{"compound": "Bi2 Se6 Sn3", "space_group": "No. 162", "method": "r2SCAN", "V/N [Å³/atom]": 29.7}
{"compound": "Au4 Sn1 Zn3", "space_group": "No. 229", "method": "PBEsol", "V/N [Å³/atom]": 16.7}
{"compound": "zinc-blende HgTe", "system": "(001) plane strained biaxially by -4.5%", "method": "r2SCAN+SOC", "strain energy E_s [meV/atom]": 18.53, "average in-plane normal stress (+ tensile, − compressive) [GPa]": -1.935}
{"compound": "La5YSc2O12", "space_group": "P1", "method": "HSE06", "V/N [Å³/atom]": 16.0}